Computed values

* Ru<sub>5</sub>Ni<sub>2</sub>Pt in Cm, no. 8: SOGGA11 (remark: doubtful: it includes the strain energy of another functional's geometry) ΔH<sub>f</sub> 0.1 eV/atom
* Nb<sub>3</sub>Sb<sub>2</sub>Te<sub>5</sub> in I-43m, no. 217, Pb dopant on a Sb site (PbSb), 1 in every 8 substituted: r2SCAN M<sub>tot</sub> per cell 1 μ_B, highest spin magnetic moment among all atomic sites 0.198 μ_B